Calculated properties

## amorphous In-Zn oxide (In:Zn = 1:5), O atom (bonded to 1 In and 3 Zn; 3.89 Å from the defect) at interstitial H (charge -1; as H on metal; nearest metals Zn at 1.7 Å, Zn at 1.7 Å, Zn at 2.9 Å, Zn at 3.1 Å and Zn at 3.2 Å)
LAK on r2SCAN geometries results
remark: such values missed their lab check; a learned potential made the glass; usually not the lowest form at this charge
¹⁷O quadrupolar coupling constant C_Q: 2.34 MHz

## elemental tantalum in P4<sub>2</sub>/mnm, no. 136, zinc interstitial migration
r²SCAN results
remark: not checked against measurements; activation energies built on it missed their lab check
migration barrier E<sub>m</sub> (∥ [001]): 0.91 eV
migration barrier in all three dimensions: 1.06 eV

## the reaction Ir(cod)(Cp)* + O* → Ir(cyclo[CCH2CH2CHCHCH2CH2CH])(Cp)* + OH* on Ir(111) precovered with 7.4 O per nm², 1.61 nm² cell, cod: 1,5-cyclooctadiene
RPBE//rev-vdW-DF2 results
remark: the barrier may be too high, as the path starts above the reactants' lowest state
activation energy E<sub>a</sub> (reference: reactants adsorbed separately): 1.16 eV

## GaAs in F-43m, ordered alloy with Se on 1 of 8 As sites, neutral Ga8As7Se cell of symmetry F-43m
PBEsol results
average lattice parameter a referred to the host unit cell: 5.704 Å

## O-decorated V_N near the interface between Al<sub>2</sub>O<sub>3</sub> and GaN(0001), 6.2 Å into the GaN from its (000-1) nitrogen-face interface with Al<sub>2</sub>O<sub>3</sub> (interface 2)
r²SCAN results
remark: one site in one model; shallow levels aren't counted
thermodynamically stable charge state for all Fermi levels in the GaN gap: 1 e

## (-111) surface of β-ZrF<sub>4</sub>, reaction ZrI3* + F* → Zr vacancy + ZrFI3(g) at a top Zr atom (originally bonded to 6 F), 1.80 nm² surface cell
r2SCAN+rVV10 results
remark: not checked against measurements
desorption energy of the volatile etch product: 1.80 eV

## one calcium atom on an unsupported 1T-phase HfS<sub>2</sub> monolayer with one sulfur vacancy on the upper side, adsorbed from above, 47-atom sheet supercell
r2SCAN+rVV10 results
remark: the spin state depends on the k-mesh
highest occupied molecular orbital (HOMO) energy with respect to the vacuum on the atom's side of the sheet: -4.20 eV
LUMO energy relative to the vacuum level on the atom's side: -4.09 eV

## the reaction N2H4* → NH2NH* + H* on Rh(211) precovered with 1.7 acac per nm², 1.78 nm² cell, acac: acetylacetonate
rev-vdW-DF2 results
remark: this method missed its lab check on clean surfaces' barriers; the clean surface's cell may differ in width
transition-state destabilisation relative to the clean surface, both energies referenced to the gas (positive = less stable): 0.08 eV